First-principles data

According to r²SCAN, KMn(SeO4)2 [P-1] has a K 3p electron count per atom (filled states) of 6.0, a DOS-weighted average of E − E_VBM over occupied K 3p states of -11.68 eV, a Mn 3d electron count per atom (filled states) of 4.9, a DOS-weighted average of E − E_VBM over occupied Mn 3d states of -3.07 eV, a Se 4p electron count per atom (filled states) of 1.4 and a DOS-weighted average of E − E_VBM over occupied Se 4p states of -6.56 eV.